Computed values

compound  case  method  remark  length of the breaking Ir-C bond in the transition state [Å]  modulus of the imaginary harmonic frequency of the transition structure on a rigid slab [cm⁻¹]  net QTAIM charge on the adsorbate in the transition state [e]  ZPE(TS) − ZPE(reactant state) [eV]
reaction Ir(cod)(Cp)* → Ir(cod)* + (Cp)* on Ir(100)  cod: 1,5-cyclooctadiene  rev-vdW-DF2  DFT didn't follow the whole path  2.33  38  0.17  -0.02